Computed values

crystal	space group	system	method	remark	result
3-layer stack of WSi2N4 in AbBcBbA BcCaCcB AbBcBbA stacking	-	stacking listed bottom to top, anions in uppercase	LDA	not checked against measurements	site-averaged electrostatic potential difference φ_2 − φ_1 (layers indexed bottom to top) 136.8 mV; site-averaged electrostatic potential difference φ_3 − φ_2 (layers indexed bottom to top) -136.8 mV
(100) surface of tetragonal (P42/nmc) HfO2	-	indexed on the primitive cell, with water at a chemical potential of -1.0 eV from a free molecule's energy at 0 K, lowest termination found	r²SCAN+rVV10	not checked against measurements	water coverage 8.2 H2O per nm²
m-ZrO$_2$ ($\bar{1}$11) slab in vacuum (P21/c, 4 cation layers)	-	clean surface	PBEsol on r²SCAN+rVV10 geometries	not checked against measurements	surface energy σ (mean of both faces) 1.08 J/m²; excess energy over the monoclinic bulk crystal (space group P21/c) 374.4 meV per cation; magnitude of the vacuum-level step across the film 0.00 eV
SiGe (F-43m) with Bi on 3.7% of the Ge sites (8.7×10²⁰ cm⁻³)	-	ordered alloy, periodic array of neutral dopants, at the undoped r2SCAN lattice, no spin-orbit coupling	LAK on r²SCAN geometries	not checked against measurements	Fermi level relative to the conduction band minimum in the rigid-band model of the undoped host with the same number of electrons 0.252 eV; DOS at the Fermi level in the rigid-band approximation (undoped host, same electron density) 5.5e+21 per eV per cm³
organosilicate glass (SiCOH) with CH3/Si = 1 (Si$_{22}$C$_{22}$O$_{33}$H$_{66}$ model)	-	one N2 molecule	transition-state theory on PBE0-D3(BJ) on r²SCAN+rVV10 geometries	not checked against measurements; the glass is a bond-switching model; uncertain by an order of magnitude or more; a real film may be far more permeable; in some cells what the saddle joins is unconfirmed, or a lower path may be missing, or the top is approximate, as no saddle converged, or the gas only turns or shifts at the saddle, or one of the path's saddles is unconfirmed, so the barrier may be too low	median log10 gas permeability over 5 cells (mol·m⁻¹·s⁻¹·Pa⁻¹, dilute limit, 25 °C) -19.5; median log10 gas permeability over 5 cells (mol·m⁻¹·s⁻¹·Pa⁻¹, dilute limit, 200 °C) -17.6; median log10 gas permeability over 5 cells (mol·m⁻¹·s⁻¹·Pa⁻¹, dilute limit, 400 °C) -16.6
BaPtSn$_3$	I4mm	structure optimized with r2SCAN	HSE06 + Boltzmann transport with a constant mean free path	not checked against measurements	orbital MR (B ⊥ I, Bλ = 100 T nm, three-axis average) 2.0 %; orbital MR (B ⊥ I, Bλ = 1000 T nm, three-axis average) 50 %; longitudinal orbital magnetoresistance Δρ/ρ at Bℓ = 100 T nm, averaged over three axes 1.0 %; longitudinal orbital magnetoresistance Δρ/ρ at Bℓ = 1000 T nm, averaged over three axes 17 %
P21/c ZrO$_2$ with 3.12% of the cations replaced by Sr, charge-balanced by O vacancies at 1.56% site concentration	-	coherent with the (001) plane of the polar phase at +3% biaxial strain, in its own most stable orientation, one SQS supercell (Zr$_{31}$SrO$_{63}$)	r²SCAN+rVV10	-	effective coordination number of strontium 5.7; average bond distance of Sr to its bonded neighbors 2.402 Å; effective coordination number of zirconium 6.5; average bond distance of Zr to its bonded neighbors 2.143 Å; effective coordination number of oxygen 3.4; average bond distance of O to its bonded neighbors 2.148 Å
conversion of the ring species cyclo[C(CHCH$_3$)CHCHCHCH]* to cyclo[C(CHCH$_3$)CCHCHCH]* with release of H* onto Ni/Si-terminated NiSi(111)	-	-	r²SCAN+rVV10//rev-vdW-DF2	the same calculation in rev-vdW-DF2 missed its lab check; the surface itself rearranges	activation energy from the adsorbed reactant 1.52 eV; apparent activation energy relative to the gas-phase reactant -1.19 eV
gaseous ScOF	-	name: fluorooxoscandium	binary-encounter-Bethe (BEB) theory on Hartree-Fock orbitals with an ωB97M-V threshold	not checked against measurements; Hartree-Fock's electronic state may differ from DFT's	electron-impact TICS at 70 eV 6.43 Å²; electron-impact TICS at 100 eV 6.56 Å²; electron-impact TICS at 200 eV 5.65 Å²; electron-impact TICS at 500 eV 3.56 Å²; electron-impact TICS at 1000 eV 2.23 Å²
isolated system of one neutral calcium atom and one neutral iron atom	-	spin treatment: unrestricted, state: lowest found	scalar-relativistic r²SCAN	-	net number of unpaired spins at a separation of 1.8 Å 2; net number of unpaired spins at a separation of 2.2 Å 4
the aqueous equilibrium [Si(OH)4] + C2H4O2 ⇌ [Si(C2H3O2)(OH)3] + H2O	-	ligand, in any protonation state: acetate	r²SCAN-D4/SMD//B3LYP-D4 with 12 explicit outer waters	not checked against measurements, and ωB97M-V/SMD's mean absolute error on binding constants is 1.8 log units	log_10 K (25 °C) -3.5
P replacing Si at the coincidence-lattice interface between Ru(0001) and Si-terminated CoSi$_2$(111)	-	1 solute per 0.86 nm², 7:13 surface unit cell match, twist angle 5.2°, Ru strain 2% and 2%	PBEsol	the same calculation in r2SCAN missed its lab check; an idealized interface, with no sites tried inside the Ru; the conductor would break within itself first	change in ideal work of separation per segregant atom, Rice-Wang thermodynamic model, segregant on the Ru fracture surface (negative if embrittling) -0.31 eV